crystal  symmetry  case  theory  remark  result  expt.
W3MoO8  P-6m2  -  rVV10  -  calculated smallest direct gap 1.107 eV  -
LiF₂  -  isolated sheet, fixed AgF₂ cell  BLYP  -  calculated band gap 0.00 eV  -
Pd  Fm-3m  -3% biaxial strain in the (110) plane  DFT-r2SCAN  -  calculated band gap 0.00 eV  unstrained Pd (Fm-3m): band gap = 0 eV (a metal, no gap)
MgLa₂O₄  I4/mmm  ε_[110] = +2.4%, uniaxial  DFT (LDA)  -  calculated band gap 2.39 eV  -
TaPtTe₄  C2/m  external pressure of 4 GPa  DFT (LDA)  -  calculated band gap 0.00 eV  -
ZnGeO₂  P4/nmm  -  DFT (LDA)  doubtful: it includes the strain energy of another functional's geometry  formation energy -1.20 eV/atom  -
Bi₂ScAlO₆  P4/mmm  -  DFT-PBEsol  -  electron effective mass 0.15 m_e  -
LaAl₃O₆  R3  -  PBE+D3  -  calculated band gap 4.58 eV  -
lonsdaleite Ge  -  -0.75% (0001) biaxial strain  DFT-r2SCAN  -  energy relative to the unstrained cell 1.568 meV/atom; mean in-plane stress, positive in tension -1.484 GPa  -
Ba₂AlTaO₆  P4/mmm  -  DFT-PBEsol  doubtful  electron effective mass 0.41 m_e  -
WMoO₆  P2₁  shear strain of +2.25% between the [100] and [010] directions  DFT-PBEsol  doubtful  longest distance from O to its first shell of neighbours 1.912 Å  -
NbWAsP3  Cm  at 16 GPa  DFT-PBE  -  density of states within about 0.2 eV of the Fermi level 0.350 states/eV per atom  -